First-principles data

| compound | space group | system | method | result |
|---|---|---|---|---|
| AlGaNAs(1 0 0) surface | Pmn21 | film thickness 13.9 Å | DFT (PBEsol) | mean nearest-neighbour distance 2.041 Å; slab thickness between the outermost nuclei 13.45 Å; minimum distance between any two atoms 1.809 Å |
| Ba-Sr-Pt compound Ba3Sr2Pt | Immm | (0 1 0) facet, film thickness 12.3 Å | r2SCAN meta-GGA | mean nearest-neighbour distance 3.477 Å; slab thickness between the outermost nuclei 9.576 Å; minimum distance between any two atoms 3.015 Å |
| Ag-In compound Ag7In3 | C2/m | (1 0 0) facet, film thickness 21.9 Å | r2SCAN meta-GGA | mean nearest-neighbour distance 2.901 Å; slab thickness between the outermost nuclei 20.78 Å; minimum distance between any two atoms 2.821 Å |
| SbP | P-1 | two-dimensional crystal, 1 layer thick | r²SCAN+D3(BJ) | mean nearest-neighbour distance 2.388 Å; out-of-plane distance between the outermost atoms 2.732 Å; a 3.195 Å; b-axis length 11.65 Å |
| tungsten molybdenum vanadium selenide WMoVSe6 | Cm | two-dimensional crystal, 1 layer thick | r²SCAN+D3(BJ) | mean nearest-neighbour distance 2.502 Å; out-of-plane distance between the outermost atoms 3.391 Å; a 3.303 Å; b-axis length 17.24 Å |
| ordered W0.75Mo0.25STe | Cm | two-dimensional crystal, N = 2 layers | r²SCAN+rVV10 | mean nearest-neighbour distance 2.525 Å; out-of-plane distance between the outermost atoms 10.72 Å; average spacing between neighboring layers 7.036 Å |
| SrLaAgSe3 | P21/m | (001) surface, 9.7 Å film | DFT (PBEsol) | mean nearest-neighbour distance 2.807 Å; slab thickness between the outermost nuclei 6.955 Å; minimum distance between any two atoms 2.616 Å |
| Ta-Pd compound TaPd2 | Immm | (0 1 0) facet, film thickness 9.6 Å | r2SCAN meta-GGA | mean nearest-neighbour distance 2.731 Å; slab thickness between the outermost nuclei 7.659 Å; minimum distance between any two atoms 2.691 Å |
| calcium ruthenium rhodium carbide CaRuRhC2 | I-4m2 | (1 0 0) facet, film thickness 3.7 Å | r2SCAN meta-GGA | mean nearest-neighbour distance 2.021 Å; slab thickness between the outermost nuclei 2.357 Å; minimum distance between any two atoms 1.872 Å |
| Co-Ni-Sn compound CoNiSn4 | R-3m | (11-20) facet, film thickness 6.5 Å | r2SCAN meta-GGA | mean nearest-neighbour distance 2.611 Å; slab thickness between the outermost nuclei 4.520 Å; minimum distance between any two atoms 2.558 Å |
| LiBC(11-20) surface | P63/mmc | film thickness 5.5 Å | r2SCAN meta-GGA | mean nearest-neighbour distance 1.701 Å; slab thickness between the outermost nuclei 4.903 Å; minimum distance between any two atoms 1.399 Å |
| Nb-Ru compound Nb5Ru | P4/mmm | (1 1 0) facet, film thickness 9.1 Å | r2SCAN meta-GGA | mean nearest-neighbour distance 2.716 Å; slab thickness between the outermost nuclei 6.866 Å; minimum distance between any two atoms 2.547 Å |